{"formula": "gallium(III) antimonide (GaSb)", "case": "H-for-Sb substitution, neutral, H relaxed off-center, resembling a vacancy-interstitial pair", "xc": "GGA-PBEsol", "remark": "its small supercell probably lowers the symmetry; from a small supercell, whose images affect the defect strongly; the host's gap nearly or wholly closes in this functional; rough, as an atom is too loosely held to be harmonic", "stretching force constant between H and Ga (the nearest Ga among the neighbors of H and of its starting site) [eV/Å²]": 10.0, "stretching force constant between H and Ga (the 2nd nearest Ga among the neighbors of H and of its starting site) [eV/Å²]": -0.2, "stretching force constant between H and Ga (the 3rd nearest Ga among the neighbors of H and of its starting site) [eV/Å²]": -0.2, "stretching force constant between H and Ga (the 4th nearest Ga among the neighbors of H and of its starting site) [eV/Å²]": -0.2, "stretching force constant between H and Sb (the 2 nearest Sb among the neighbors of H and of its starting site) [eV/Å²]": 0.4}